First-principles data

Pd5B2 (#15) | r2SCAN | K0 198 GPa
Sn2Te3 (#166) | r2SCAN | mass density 6.30 g/cm^3 | E_compound − E_competing phases 2 meV atom⁻¹ | cohesive energy per atom 2.87 eV per atom | density of states at the Fermi level 0.51 per eV per atom
Sc5Hf3N8 (#166) | r2SCAN | cell volume per atom 11.4 A^3/atom
NdCu9Sn4 (#140) | r2SCAN | cell volume per atom 16.1 A^3/atom